First-principles data

crystal, symmetry, system, method, remark, result
Sc4MoAl3, I4/mmm, "point defect V_Al^× (8-fold site), 32-atom host supercell", v2-sregTM, -, "near-Fermi-level density of states (DOS, window half-width ≈ 0.4 eV) 0.679 states/eV per atom"
Sr2LaRh4Sb3, C222, -, PBEsol, -, "near-Fermi-level density of states (DOS, window half-width ≈ 0.4 eV) 0.651 states/eV per atom"
Ti4O7, P-1, -, HSE06, -, "near-Fermi-level density of states (DOS, window half-width ≈ 0.4 eV) 0.070 states/eV per atom; spin polarization near the Fermi level -56.48 %; largest atomic spin magnetic moment 0.616 μB"
Fe2CoNi3, Cmmm, "point defect Co_Ni^× (next to 2 Co, 6 Fe and 4 Ni), 36-atom host supercell", PBEsol, -, "near-Fermi-level density of states (DOS, window half-width ≈ 0.4 eV) 0.844 states/eV per atom; spin polarization near the Fermi level -46.44 %; total magnetic moment per cell 54.16 μB; largest atomic spin magnetic moment 2.699 μB"
Cr3Ru, P4/mmm, "point defect Cu_Cr (13-fold site), 1 out of 24", r²SCAN, doubtful, "near-Fermi-level density of states (DOS, window half-width ≈ 0.4 eV) 0.722 states/eV per atom; spin polarization near the Fermi level 50.57 %; total magnetic moment per cell 10.42 μB; largest atomic spin magnetic moment 1.943 μB"
Zr3Nb2Ge3, P63/mcm, "point defect Sn_Ge, 1 out of 12", r2SCAN+SOC, -, "near-Fermi-level density of states (DOS, window half-width ≈ 0.4 eV) 0.546 states/eV per atom"
MgScCo4B4, P4/mmm, "point defect Co_B^× (site 2 of 2), 40-atom host supercell", PBEsol, -, "near-Fermi-level density of states (DOS, window half-width ≈ 0.4 eV) 0.528 states/eV per atom"
Ti3NbGe8, C222, -, vdW-DF3-opt1, -, "near-Fermi-level density of states (DOS, window half-width ≈ 0.4 eV) 0.348 states/eV per atom"
Mg2ScPd, Cmcm, -, r2SCAN+rVV10+SOC, -, "near-Fermi-level density of states (DOS, window half-width ≈ 0.4 eV) 0.596 states/eV per atom"
HfTi3C2, P-3m1, "point defect V_Ti^×, 36-atom host supercell", PBEsol, -, "near-Fermi-level density of states (DOS, window half-width ≈ 0.4 eV) 0.808 states/eV per atom"
LaNiN, P42/mmc, "Cl substituting for N, 1 in 8", HSE06, -, "near-Fermi-level density of states (DOS, window half-width ≈ 0.4 eV) 0.251 states/eV per atom"
Sr2Zn3InAl4, C222, "point defect Ga_Zn (4-fold site), 1 out of 9", BEEF-vdW, -, "near-Fermi-level density of states (DOS, window half-width ≈ 0.4 eV) 0.327 states/eV per atom"
Ca2RhPdSn4, Amm2, "point defect Ag_Rh, 1 out of 4", HSE06, -, "near-Fermi-level density of states (DOS, window half-width ≈ 0.4 eV) 0.308 states/eV per atom"
WNbS4, P-6m2, -, rev-vdW-DF2, -, "near-Fermi-level density of states (DOS, window half-width ≈ 0.4 eV) 0.380 states/eV per atom"
WSeTe, -, "point defect Ga_W in a sheet, with 6.25% gallium", PBEsol, -, "near-Fermi-level density of states (DOS, window half-width ≈ 0.4 eV) 0.261 states/eV per atom"
Ti2NbPd9, P4/mmm, "point defect V_Nb^×, 48-atom host supercell", PBEsol, doubtful, "near-Fermi-level density of states (DOS, window half-width ≈ 0.4 eV) 0.602 states/eV per atom"